{"formula": "AuPTeI", "sg": "Pmc21", "xc": "PBEsol", "mean interatomic distance between phosphorus and its 3 nearest neighbouring atoms [angstrom]": 2.448}